compound, symmetry, system, functional, D(E) averaged from about 0.4 eV below to about 0.4 eV above EF [states/eV per atom]
MoCu₃Te₄, "P4̄3m, no. 215", "substitutional Se impurity at the Te site (Se_Te), substitution level 1/16", HSE, 0.560